Relaxed structures from a DFT study of atomic I adsorbed on Si-terminated tetragonal MoSi2(112) precovered with 1.8 C6H6 per nm²

They can include metastable forms and reference structures, such as a clean host or a free molecule. Learned potentials proposed many of the starting structures, and made any amorphous part.

A slab (C18H18IMo32Si80), relaxed in rev-vdW-DF2 with the first 64 atoms held:
149
Lattice="12.8556 0 0 -0.0108 12.8556 0 0 0 25" pbc="T T F"
Si 0.033 0.033 6
Si 6.461 0.033 6
Si 3.244 3.247 6
Si 9.672 3.247 6
Si 0.028 6.461 6
Si 6.456 6.461 6
Si 3.239 9.675 6
Si 9.667 9.675 6
Si 4.03 0.817 6.673
Si 10.458 0.817 6.673
Si 0.814 4.031 6.673
Si 7.242 4.031 6.673
Si 4.025 7.245 6.673
Si 10.453 7.245 6.673
Si 0.808 10.459 6.673
Si 7.236 10.459 6.673
Mo 1.63 1.631 7.321
Mo 8.058 1.631 7.321
Mo 4.841 4.845 7.321
Mo 11.269 4.845 7.321
Mo 1.624 8.059 7.321
Mo 8.052 8.059 7.321
Mo 4.836 11.273 7.321
Mo 11.263 11.273 7.321
Si 5.657 2.445 7.968
Si 12.085 2.445 7.968
Si 2.44 5.659 7.968
Si 8.868 5.659 7.968
Si 5.652 8.873 7.968
Si 12.079 8.873 7.968
Si 2.435 12.087 7.968
Si 8.863 12.087 7.968
Si 0.015 0.015 8.641
Si 6.443 0.015 8.641
Si 3.226 3.229 8.641
Si 9.654 3.229 8.641
Si 0.01 6.443 8.641
Si 6.438 6.443 8.641
Si 3.221 9.657 8.641
Si 9.649 9.657 8.641
Mo 4.042 0.829 9.289
Mo 10.47 0.829 9.289
Mo 0.826 4.043 9.289
Mo 7.253 4.043 9.289
Mo 4.037 7.257 9.289
Mo 10.465 7.257 9.289
Mo 0.82 10.471 9.289
Mo 7.248 10.471 9.289
Si 1.642 1.643 9.937
Si 8.069 1.643 9.937
Si 4.853 4.857 9.937
Si 11.281 4.857 9.937
Si 1.636 8.071 9.937
Si 8.064 8.071 9.937
Si 4.847 11.285 9.937
Si 11.275 11.285 9.937
Si 5.639 2.427 10.609
Si 12.066 2.427 10.609
Si 2.422 5.641 10.609
Si 8.85 5.641 10.609
Si 5.633 8.855 10.609
Si 12.061 8.855 10.609
Si 2.417 12.069 10.609
Si 8.845 12.069 10.609
Mo 0.015 0.025 11.232
Mo 6.447 0.017 11.23
Mo 0.011 6.442 11.248
Mo 6.441 6.445 11.232
Mo 3.223 3.227 11.254
Mo 9.658 3.228 11.271
Mo 3.216 9.649 11.261
Mo 9.647 9.652 11.262
Si 0.801 4.031 11.845
Si 4.025 0.816 11.873
Si 10.446 0.82 11.874
Si 7.24 4.02 11.876
Si 4.016 7.248 11.872
Si 10.445 7.243 11.861
Si 0.814 10.446 11.877
Si 7.241 10.449 11.877
Si 1.653 1.625 12.7
Si 8.072 1.642 12.746
Si 8.058 8.073 12.729
Si 4.856 4.867 12.759
Si 11.261 4.851 12.762
Si 1.629 8.065 12.779
Si 4.849 11.279 12.751
Si 11.284 11.284 12.763
Mo 5.628 2.405 13.127
Mo 8.827 5.635 13.139
Mo 5.623 8.839 13.135
Mo 12.05 8.847 13.138
Mo 2.404 12.056 13.132
Mo 8.83 12.056 13.133
Mo 12.051 2.404 13.168
Mo 2.411 5.621 13.152
Si 0.095 0.079 13.817
Si 6.524 0.084 13.813
Si 0.036 6.476 13.833
Si 6.512 6.523 13.83
Si 3.311 3.209 13.87
Si 9.666 3.261 13.88
Si 3.245 9.686 13.877
Si 9.666 9.7 13.878
Si 0.887 3.886 14.285
Si 10.433 7.189 14.431
Si 4.137 0.572 14.48
Si 10.543 0.575 14.488
Si 6.993 4.118 14.48
Si 4.1 7.074 14.469
Si 0.612 10.548 14.489
Si 7.039 10.53 14.483
C 4.575 0.211 16.434
C 10.99 0.213 16.431
C 6.55 4.522 16.42
C 4.513 6.661 16.41
C 0.261 11.032 16.43
C 6.657 10.979 16.432
C 6.009 0.518 16.637
C 12.415 0.558 16.625
C 5.101 4.25 16.623
C 4.17 5.229 16.624
C 6.889 5.943 16.647
C 5.954 6.927 16.635
C 6.96 12.413 16.636
C 0.535 12.477 16.614
H 12.675 1.614 16.74
C 5.22 10.677 16.669
C 11.691 10.695 16.679
C 4.265 11.629 16.672
C 10.714 11.624 16.674
H 1.572 12.802 16.726
H 6.303 1.562 16.764
H 4.787 3.216 16.779
H 3.117 4.979 16.775
H 7.939 6.2 16.805
H 6.278 7.96 16.779
H 4.934 9.637 16.839
H 3.226 11.342 16.843
H 8.003 12.71 16.761
H 11.444 9.648 16.865
H 9.683 11.311 16.856
H 3.909 0.885 17.001
H 10.314 0.879 16.993
H 7.201 3.838 16.991
I 10.697 6.897 16.985
H 3.854 7.34 16.977
H 7.333 10.314 16.998
H 0.951 10.386 16.999

A slab (C18H18IMo32Si80), relaxed in rev-vdW-DF2 with the first 64 atoms held:
149
Lattice="12.8556 0 0 -0.0108 12.8556 0 0 0 25" pbc="T T F"
Si 0.033 0.033 6
Si 6.461 0.033 6
Si 3.244 3.247 6
Si 9.672 3.247 6
Si 0.028 6.461 6
Si 6.456 6.461 6
Si 3.239 9.675 6
Si 9.667 9.675 6
Si 4.03 0.817 6.673
Si 10.458 0.817 6.673
Si 0.814 4.031 6.673
Si 7.242 4.031 6.673
Si 4.025 7.245 6.673
Si 10.453 7.245 6.673
Si 0.808 10.459 6.673
Si 7.236 10.459 6.673
Mo 1.63 1.631 7.321
Mo 8.058 1.631 7.321
Mo 4.841 4.845 7.321
Mo 11.269 4.845 7.321
Mo 1.624 8.059 7.321
Mo 8.052 8.059 7.321
Mo 4.836 11.273 7.321
Mo 11.263 11.273 7.321
Si 5.657 2.445 7.968
Si 12.085 2.445 7.968
Si 2.44 5.659 7.968
Si 8.868 5.659 7.968
Si 5.652 8.873 7.968
Si 12.079 8.873 7.968
Si 2.435 12.087 7.968
Si 8.863 12.087 7.968
Si 0.015 0.015 8.641
Si 6.443 0.015 8.641
Si 3.226 3.229 8.641
Si 9.654 3.229 8.641
Si 0.01 6.443 8.641
Si 6.438 6.443 8.641
Si 3.221 9.657 8.641
Si 9.649 9.657 8.641
Mo 4.042 0.829 9.289
Mo 10.47 0.829 9.289
Mo 0.826 4.043 9.289
Mo 7.253 4.043 9.289
Mo 4.037 7.257 9.289
Mo 10.465 7.257 9.289
Mo 0.82 10.471 9.289
Mo 7.248 10.471 9.289
Si 1.642 1.643 9.937
Si 8.069 1.643 9.937
Si 4.853 4.857 9.937
Si 11.281 4.857 9.937
Si 1.636 8.071 9.937
Si 8.064 8.071 9.937
Si 4.847 11.285 9.937
Si 11.275 11.285 9.937
Si 5.639 2.427 10.609
Si 12.066 2.427 10.609
Si 2.422 5.641 10.609
Si 8.85 5.641 10.609
Si 5.633 8.855 10.609
Si 12.061 8.855 10.609
Si 2.417 12.069 10.609
Si 8.845 12.069 10.609
Mo 9.666 3.232 11.235
Mo 9.653 9.662 11.234
Mo 0.02 0.023 11.265
Mo 6.44 0.013 11.258
Mo 3.228 3.234 11.251
Mo 0.014 6.445 11.267
Mo 6.433 6.44 11.257
Mo 3.221 9.664 11.254
Si 4.02 0.819 11.846
Si 0.818 4.009 11.842
Si 4.015 7.244 11.827
Si 10.458 0.814 11.869
Si 7.234 4.034 11.868
Si 10.451 7.246 11.876
Si 0.808 10.443 11.864
Si 7.232 10.462 11.869
Si 8.067 1.65 12.746
Si 11.26 4.872 12.695
Si 8.06 8.079 12.748
Si 4.848 11.26 12.748
Si 11.264 11.293 12.707
Si 1.632 1.63 12.76
Si 4.85 4.83 12.76
Si 1.619 8.066 12.773
Mo 8.836 5.625 13.13
Mo 8.835 12.055 13.132
Mo 5.633 2.406 13.154
Mo 12.037 2.413 13.174
Mo 2.401 5.62 13.154
Mo 5.626 8.835 13.152
Mo 12.034 8.855 13.15
Mo 2.403 12.047 13.16
Si 9.713 3.312 13.819
Si 9.72 9.752 13.835
Si 6.513 0.003 13.874
Si 12.849 0.058 13.861
Si 3.238 3.247 13.853
Si 6.497 6.428 13.87
Si 12.834 6.529 13.881
Si 3.221 9.687 13.852
Si 4.072 0.698 14.291
Si 0.623 4.128 14.288
Si 4.035 7.16 14.264
Si 10.166 0.921 14.497
Si 7.333 3.83 14.478
Si 10.14 7.37 14.488
Si 7.313 10.275 14.471
Si 0.609 10.558 14.454
C 9.802 1.349 16.442
C 7.757 3.475 16.43
C 9.741 7.764 16.438
C 7.721 9.911 16.421
C 9.198 3.754 16.645
C 8.357 1.074 16.679
C 7.422 2.046 16.677
C 10.139 2.775 16.657
C 8.292 7.499 16.654
C 7.369 8.484 16.652
C 10.091 9.182 16.668
C 9.162 10.172 16.651
H 6.372 1.789 16.844
H 11.192 3.037 16.789
H 9.511 4.793 16.772
H 7.976 6.466 16.816
H 6.313 8.246 16.803
H 11.142 9.435 16.828
H 9.49 11.204 16.794
H 8.053 0.04 16.855
H 10.467 0.667 16.999
H 7.103 4.165 16.991
H 10.393 7.071 16.998
H 7.062 10.602 16.975
I 0.903 10.71 17.013
H 4.587 3.799 17.188
C 3.853 4.606 17.246
H 5.34 6.172 17.245
H 2.16 3.265 17.294
C 2.49 4.307 17.302
C 4.273 5.938 17.267
C 3.329 6.972 17.335
H 0.484 5.101 17.439
C 1.549 5.34 17.378
C 1.966 6.671 17.392
H 1.236 7.482 17.444
H 3.653 8.016 17.372

A slab (C18H18IMo32Si80), relaxed in rev-vdW-DF2 with the first 64 atoms held:
149
Lattice="12.8556 0 0 -0.0108 12.8556 0 0 0 25" pbc="T T F"
Si 0.033 0.033 6
Si 6.461 0.033 6
Si 3.244 3.247 6
Si 9.672 3.247 6
Si 0.028 6.461 6
Si 6.456 6.461 6
Si 3.239 9.675 6
Si 9.667 9.675 6
Si 4.03 0.817 6.673
Si 10.458 0.817 6.673
Si 0.814 4.031 6.673
Si 7.242 4.031 6.673
Si 4.025 7.245 6.673
Si 10.453 7.245 6.673
Si 0.808 10.459 6.673
Si 7.236 10.459 6.673
Mo 1.63 1.631 7.321
Mo 8.058 1.631 7.321
Mo 4.841 4.845 7.321
Mo 11.269 4.845 7.321
Mo 1.624 8.059 7.321
Mo 8.052 8.059 7.321
Mo 4.836 11.273 7.321
Mo 11.263 11.273 7.321
Si 5.657 2.445 7.968
Si 12.085 2.445 7.968
Si 2.44 5.659 7.968
Si 8.868 5.659 7.968
Si 5.652 8.873 7.968
Si 12.079 8.873 7.968
Si 2.435 12.087 7.968
Si 8.863 12.087 7.968
Si 0.015 0.015 8.641
Si 6.443 0.015 8.641
Si 3.226 3.229 8.641
Si 9.654 3.229 8.641
Si 0.01 6.443 8.641
Si 6.438 6.443 8.641
Si 3.221 9.657 8.641
Si 9.649 9.657 8.641
Mo 4.042 0.829 9.289
Mo 10.47 0.829 9.289
Mo 0.826 4.043 9.289
Mo 7.253 4.043 9.289
Mo 4.037 7.257 9.289
Mo 10.465 7.257 9.289
Mo 0.82 10.471 9.289
Mo 7.248 10.471 9.289
Si 1.642 1.643 9.937
Si 8.069 1.643 9.937
Si 4.853 4.857 9.937
Si 11.281 4.857 9.937
Si 1.636 8.071 9.937
Si 8.064 8.071 9.937
Si 4.847 11.285 9.937
Si 11.275 11.285 9.937
Si 5.639 2.427 10.609
Si 12.066 2.427 10.609
Si 2.422 5.641 10.609
Si 8.85 5.641 10.609
Si 5.633 8.855 10.609
Si 12.061 8.855 10.609
Si 2.417 12.069 10.609
Si 8.845 12.069 10.609
Mo 0.018 0.022 11.232
Mo 6.446 0.025 11.234
Mo 3.239 3.216 11.249
Mo -0.005 6.447 11.246
Mo 9.657 3.229 11.265
Mo 6.439 6.442 11.262
Mo 3.218 9.655 11.261
Mo 9.643 9.653 11.253
Si 4.019 0.82 11.874
Si 10.463 0.825 11.884
Si 0.799 4.022 11.891
Si 7.221 4.029 11.851
Si 4.026 7.247 11.862
Si 10.453 7.238 11.851
Si 0.812 10.447 11.88
Si 7.237 10.446 11.878
Si 1.649 1.641 12.717
Si 8.081 1.629 12.697
Si 11.287 11.286 12.745
Si 4.827 4.859 12.761
Si 11.269 4.855 12.773
Si 1.625 8.064 12.771
Si 8.049 8.068 12.78
Si 4.855 11.282 12.755
Mo 2.406 5.636 13.057
Mo 8.832 5.629 13.149
Mo 12.042 8.85 13.147
Mo 2.403 12.053 13.134
Mo 8.83 12.058 13.134
Mo 5.623 2.397 13.168
Mo 12.074 2.417 13.165
Mo 5.614 8.847 13.153
Si 0.108 0.095 13.823
Si 6.529 0.077 13.821
Si 9.738 3.217 13.875
Si 3.263 3.27 13.854
Si 0.06 6.473 13.852
Si 6.43 6.486 13.865
Si 3.227 9.696 13.878
Si 9.645 9.726 13.861
Si 7.298 3.894 14.292
Si 3.849 7.224 14.437
Si 10.304 7.318 14.4
Si 4.141 0.526 14.491
Si 10.573 0.548 14.488
Si 0.904 4.049 14.532
Si 7.017 10.544 14.494
Si 0.597 10.551 14.491
C 4.566 0.164 16.442
C 10.993 0.197 16.44
C 3.458 6.742 16.375
C 0.268 11.027 16.437
C 6.684 10.981 16.442
C 1.407 4.6 16.458
C 12.415 0.549 16.64
C 2.86 4.338 16.647
C 3.799 5.314 16.599
C 1.08 6.04 16.646
C 2.017 7.017 16.615
C 6.96 12.423 16.649
C 0.538 12.472 16.626
C 5.99 0.507 16.657
H 4.854 5.055 16.733
C 5.257 10.645 16.692
C 11.701 10.682 16.689
C 4.281 11.575 16.686
C 10.72 11.607 16.684
H 1.575 12.797 16.739
H 6.251 1.56 16.785
H 12.671 1.605 16.757
H 1.712 8.057 16.766
H 7.998 12.739 16.776
H 3.171 3.312 16.864
H 0.041 6.301 16.866
I 9.969 7.101 16.941
H 4.119 7.42 16.943
H 5.008 9.595 16.869
H 11.454 9.633 16.872
H 3.247 11.271 16.862
H 9.69 11.291 16.864
H 3.883 0.827 17.001
H 10.308 0.862 16.993
H 7.378 10.323 16.991
H 0.966 10.386 17.002
H 0.781 3.955 17.095

A slab (C18H18Mo32Si80), relaxed in rev-vdW-DF2 with the first 64 atoms held:
148
Lattice="12.8556 0 0 -0.0108 12.8556 0 0 0 25" pbc="T T F"
Si 0.033 0.033 6
Si 6.461 0.033 6
Si 3.244 3.247 6
Si 9.672 3.247 6
Si 0.028 6.461 6
Si 6.456 6.461 6
Si 3.239 9.675 6
Si 9.667 9.675 6
Si 4.03 0.817 6.673
Si 10.458 0.817 6.673
Si 0.814 4.031 6.673
Si 7.242 4.031 6.673
Si 4.025 7.245 6.673
Si 10.453 7.245 6.673
Si 0.808 10.459 6.673
Si 7.236 10.459 6.673
Mo 1.63 1.631 7.321
Mo 8.058 1.631 7.321
Mo 4.841 4.845 7.321
Mo 11.269 4.845 7.321
Mo 1.624 8.059 7.321
Mo 8.052 8.059 7.321
Mo 4.836 11.273 7.321
Mo 11.263 11.273 7.321
Si 5.657 2.445 7.968
Si 12.085 2.445 7.968
Si 2.44 5.659 7.968
Si 8.868 5.659 7.968
Si 5.652 8.873 7.968
Si 12.079 8.873 7.968
Si 2.435 12.087 7.968
Si 8.863 12.087 7.968
Si 0.015 0.015 8.641
Si 6.443 0.015 8.641
Si 3.226 3.229 8.641
Si 9.654 3.229 8.641
Si 0.01 6.443 8.641
Si 6.438 6.443 8.641
Si 3.221 9.657 8.641
Si 9.649 9.657 8.641
Mo 4.042 0.829 9.289
Mo 10.47 0.829 9.289
Mo 0.826 4.043 9.289
Mo 7.253 4.043 9.289
Mo 4.037 7.257 9.289
Mo 10.465 7.257 9.289
Mo 0.82 10.471 9.289
Mo 7.248 10.471 9.289
Si 1.642 1.643 9.937
Si 8.069 1.643 9.937
Si 4.853 4.857 9.937
Si 11.281 4.857 9.937
Si 1.636 8.071 9.937
Si 8.064 8.071 9.937
Si 4.847 11.285 9.937
Si 11.275 11.285 9.937
Si 5.639 2.427 10.609
Si 12.066 2.427 10.609
Si 2.422 5.641 10.609
Si 8.85 5.641 10.609
Si 5.633 8.855 10.609
Si 12.061 8.855 10.609
Si 2.417 12.069 10.609
Si 8.845 12.069 10.609
Mo 0.017 0.026 11.233
Mo 6.446 0.019 11.23
Mo 6.448 6.445 11.233
Mo 3.223 3.229 11.256
Mo 9.659 3.235 11.275
Mo 0.009 6.442 11.256
Mo 3.213 9.649 11.263
Mo 9.648 9.654 11.256
Si 0.799 4.035 11.849
Si 10.457 7.23 11.849
Si 4.025 0.819 11.873
Si 10.447 0.818 11.872
Si 7.242 4.02 11.872
Si 4.013 7.25 11.871
Si 0.814 10.446 11.871
Si 7.238 10.454 11.873
Si 1.654 1.625 12.701
Si 8.045 8.083 12.7
Si 4.843 11.281 12.745
Si 8.074 1.648 12.754
Si 11.264 4.841 12.762
Si 4.853 4.868 12.755
Si 1.627 8.061 12.796
Si 11.286 11.285 12.755
Mo 5.628 2.41 13.13
Mo 5.621 8.844 13.134
Mo 2.405 12.057 13.134
Mo 8.827 12.059 13.131
Mo 12.054 2.397 13.167
Mo 2.417 5.62 13.152
Mo 8.818 5.628 13.168
Mo 12.041 8.85 13.152
Si 0.094 0.076 13.815
Si 6.517 0.091 13.809
Si 6.497 6.524 13.816
Si 3.314 3.214 13.874
Si 9.664 3.239 13.885
Si 0.032 6.467 13.855
Si 3.244 9.681 13.88
Si 9.633 9.746 13.875
Si 0.901 3.866 14.289
Si 10.28 7.337 14.289
Si 4.127 0.585 14.48
Si 10.544 0.567 14.487
Si 6.983 4.12 14.486
Si 4.11 7.069 14.474
Si 0.626 10.548 14.473
Si 7 10.559 14.481
C 4.57 0.236 16.437
C 10.982 0.169 16.43
C 6.584 4.555 16.43
C 4.547 6.693 16.42
C 0.249 10.982 16.419
C 6.652 11.005 16.438
C 6.005 0.544 16.636
C 12.407 0.508 16.643
C 6.926 5.978 16.645
C 5.99 6.962 16.632
C 0.522 12.424 16.63
C 6.956 12.44 16.636
C 5.136 4.287 16.657
C 4.206 5.264 16.658
C 11.676 10.644 16.657
C 5.217 10.703 16.688
C 10.701 11.577 16.658
C 4.262 11.655 16.687
H 6.299 1.589 16.752
H 12.671 1.561 16.77
H 4.824 3.254 16.823
H 3.154 5.014 16.817
H 7.98 6.239 16.774
H 6.312 7.999 16.755
H 11.422 9.593 16.818
H 9.667 11.268 16.825
H 1.56 12.743 16.753
H 8 12.738 16.751
H 4.933 9.664 16.864
H 3.224 11.367 16.862
H 10.303 0.826 16.999
H 3.905 0.914 16.998
H 7.239 3.873 16.998
H 3.895 7.381 16.985
H 0.937 10.328 16.983
H 7.333 10.342 16.999
